Simulation summary

Compound & Symmetry & Case & Functional & Remark & Result \\
\hline
orthorhombic tantalum tungsten carbide Ta₃W₂C₅ & Immm, #71 & (001) slab, film thickness 15.5 Å & DFT (r2SCAN) & - & average nearest-neighbor distance 2.153 Å; height difference between the highest and lowest nuclei in the film 14.18 Å; smallest interatomic separation 2.039 Å \\
orthorhombic Y₄CN & Imma, #74 & (110) slab, film thickness 5.0 Å & DFT (r2SCAN) & - & average nearest-neighbor distance 2.323 Å; height difference between the highest and lowest nuclei in the film 2.551 Å; smallest interatomic separation 2.274 Å \\
tetragonal La-Ni-Ga compound LaNiGa₃ & I4̄m2, #119 & (100) slab, film thickness 6.3 Å & DFT (r2SCAN) & - & average nearest-neighbor distance 2.560 Å; height difference between the highest and lowest nuclei in the film 4.906 Å; smallest interatomic separation 2.362 Å \\
tetragonal strontium indium phosphide SrInP & P4/nmm, #129 & (110) slab, film thickness 9.1 Å & DFT (r2SCAN) & - & average nearest-neighbor distance 2.644 Å; height difference between the highest and lowest nuclei in the film 6.303 Å; smallest interatomic separation 2.439 Å \\
Ti3Cu4Ge2 & P-62m & (10-10) surface, 10.6 Å film & DFT (r2SCAN) & - & average nearest-neighbor distance 2.441 Å; height difference between the highest and lowest nuclei in the film 9.278 Å; smallest interatomic separation 2.379 Å \\
rhombohedral sodium platinum iodide Na₂PtI₆ & R3̄, #148 & two-dimensional crystal, 1 layer thick & rev-vdW-DF2 & - & average nearest-neighbor distance 2.813 Å; distance between the outermost atomic planes 3.222 Å; a-axis length 7.573 Å \\
monoclinic SbAsTe₃ & C2/m, #12 & two-dimensional crystal, 2-layer & HSE06+D3 & - & average nearest-neighbor distance 2.778 Å; distance between the outermost atomic planes 13.61 Å; average layer-to-layer distance 7.322 Å \\
tetragonal Eu-Ga-Al compound EuGa₂Al₂ & I4/mmm, #139 & (100) slab, film thickness 4.2 Å & DFT (PBEsol) & - & average nearest-neighbor distance 2.710 Å; height difference between the highest and lowest nuclei in the film 2.273 Å; smallest interatomic separation 2.577 Å \\
4H-GaSe & - & two-dimensional crystal, 2-layer & r2SCAN+D3(BJ) & - & average nearest-neighbor distance 2.444 Å; distance between the outermost atomic planes 12.79 Å; average layer-to-layer distance 8.039 Å \\
orthorhombic Ir-Pt compound Ir₅Pt & Cmmm, #65 & (100) slab, film thickness 7.7 Å & DFT (r2SCAN) & - & average nearest-neighbor distance 2.637 Å; height difference between the highest and lowest nuclei in the film 5.797 Å; smallest interatomic separation 2.604 Å \\
monoclinic AgNCO & P2₁/m, #11 & two-dimensional crystal, 3-layer & r2SCAN+D3(BJ) & - & average nearest-neighbor distance 1.415 Å; distance between the outermost atomic planes 18.08 Å; average layer-to-layer distance 5.606 Å \\
triclinic HfZr₂S₃Te₃ & P1, #1 & two-dimensional crystal, 2-layer & rVV10 & - & average nearest-neighbor distance 2.660 Å; distance between the outermost atomic planes 10.47 Å; average layer-to-layer distance 6.532 Å \\
orthorhombic Ba-Hg compound BaHg₂ & Imma, #74 & (110) slab, film thickness 10.8 Å & DFT (r2SCAN) & - & average nearest-neighbor distance 3.165 Å; height difference between the highest and lowest nuclei in the film 10.09 Å; smallest interatomic separation 2.986 Å \\
tetragonal Tm-Zn-Sn compound TmZnSn₂ & P4/nmm, #129 & (101) slab, film thickness 4.0 Å & DFT (PBEsol) & - & average nearest-neighbor distance 2.830 Å; height difference between the highest and lowest nuclei in the film 2.708 Å; smallest interatomic separation 2.730 Å \\
tetragonal La₂YNi₂B₂N₃ & I4/mmm, #139 & (100) slab, film thickness 5.5 Å & DFT (r2SCAN) & - & average nearest-neighbor distance 1.927 Å; height difference between the highest and lowest nuclei in the film 3.716 Å; smallest interatomic separation 1.364 Å \\
hexagonal Mg-Rh compound MgRh₂ & P6₃/mmc, #194 & (101̄0) slab, film thickness 8.8 Å & DFT (r2SCAN) & - & average nearest-neighbor distance 2.619 Å; height difference between the highest and lowest nuclei in the film 7.494 Å; smallest interatomic separation 2.432 Å \\
tetragonal Ta-Ru-Ir-Al compound Ta₂Ru₃IrAl₂ & P4mm, #99 & (110) slab, film thickness 10.8 Å & DFT (r2SCAN) & - & average nearest-neighbor distance 2.598 Å; height difference between the highest and lowest nuclei in the film 9.004 Å; smallest interatomic separation 2.474 Å \\
tetragonal rubidium calcium chloride RbCaCl₃ & P4/mbm, #127 & (101) slab, film thickness 8.7 Å & hybrid DFT (HSE06) & - & average nearest-neighbor distance 2.736 Å; height difference between the highest and lowest nuclei in the film 8.323 Å; smallest interatomic separation 2.546 Å \\
tetragonal Pd₇ZnSb₂As₂ & I4/mmm, #139 & (001) slab, film thickness 14.9 Å & DFT (PBEsol) & - & average nearest-neighbor distance 2.526 Å; height difference between the highest and lowest nuclei in the film 12.77 Å; smallest interatomic separation 2.399 Å \\
cubic Ti-Nb compound TiNb & Pm3̄m, #221 & (110) slab, film thickness 9.1 Å & DFT (r2SCAN) & - & average nearest-neighbor distance 2.698 Å; height difference between the highest and lowest nuclei in the film 6.806 Å; smallest interatomic separation 2.667 Å \\
trigonal InAlPSb & P3m1, #156 & (112̄0) slab, film thickness 4.2 Å & DFT (r2SCAN) & - & average nearest-neighbor distance 2.428 Å; height difference between the highest and lowest nuclei in the film 2.884 Å; smallest interatomic separation 2.300 Å \\
Rb-Na-Tl-Bi compound RbNaTlBi & - & (112̄0)-oriented film, about 11 Å thick, orientation given in the ordered crystal's axes, with lithium in place of the outermost sodium & DFT (PBEsol) & - & average nearest-neighbor distance 3.110 Å; distance between the outermost atomic planes 8.521 Å; distance from a substituted site to the nearest host atom in the film 2.747 Å \\
tetragonal Ru-Zn compound RuZn₃ & I4/mmm, #139 & (100) slab, film thickness 5.6 Å & DFT (r2SCAN) & - & average nearest-neighbor distance 2.574 Å; height difference between the highest and lowest nuclei in the film 4.415 Å; smallest interatomic separation 2.527 Å \\
tetragonal Hf-Ti-Ga compound HfTi₂Ga₂ & P4/mbm, #127 & (100) slab, film thickness 7.2 Å & DFT (r2SCAN) & - & average nearest-neighbor distance 2.661 Å; height difference between the highest and lowest nuclei in the film 5.894 Å; smallest interatomic separation 2.584 Å \\
tetragonal V-Cr compound V₃Cr₂ & I4/mmm, #139 & (001) slab, film thickness 7.3 Å & DFT (r2SCAN) & - & average nearest-neighbor distance 2.436 Å; height difference between the highest and lowest nuclei in the film 5.483 Å; smallest interatomic separation 2.410 Å \\
La4InGa2 & R-3m & (10-11) surface, 4.5 Å film & DFT (r2SCAN) & - & average nearest-neighbor distance 3.025 Å; height difference between the highest and lowest nuclei in the film 3.697 Å; smallest interatomic separation 2.986 Å \\
monoclinic Mn-Cu-Zn compound MnCu₂Zn₆ & C2/m, #12 & (010) slab, film thickness 7.6 Å & DFT (PBEsol) & not the ground state & average nearest-neighbor distance 2.562 Å; height difference between the highest and lowest nuclei in the film 5.712 Å; smallest interatomic separation 2.520 Å \\
hexagonal Ti-Pd-Al compound TiPdAl & P6₃/mmc, #194 & (101̄0) slab, film thickness 7.7 Å & DFT (r2SCAN) & - & average nearest-neighbor distance 2.528 Å; height difference between the highest and lowest nuclei in the film 6.355 Å; smallest interatomic separation 2.461 Å \\
orthorhombic calcium yttrium selenide CaY₂Se₄ & Imma, #74 & (110) slab, film thickness 14.5 Å & hybrid DFT (HSE06) & - & average nearest-neighbor distance 2.827 Å; height difference between the highest and lowest nuclei in the film 12.99 Å; smallest interatomic separation 2.759 Å \\
Nb4Au & C2/m & (100) surface, 20.2 Å film & DFT (r2SCAN) & - & average nearest-neighbor distance 2.744 Å; height difference between the highest and lowest nuclei in the film 18.91 Å; smallest interatomic separation 2.744 Å \\
tetragonal Zr-In-Sn compound ZrInSn₂ & P4/mmm, #123 & (110) slab, film thickness 5.5 Å & DFT (r2SCAN) & - & average nearest-neighbor distance 2.995 Å; height difference between the highest and lowest nuclei in the film 3.214 Å; smallest interatomic separation 2.883 Å \\
tetragonal vanadium silicide V₇Si & I4/mmm, #139 & (100) slab, film thickness 10.5 Å & DFT (r2SCAN) & - & average nearest-neighbor distance 2.478 Å; height difference between the highest and lowest nuclei in the film 8.363 Å; smallest interatomic separation 2.428 Å \\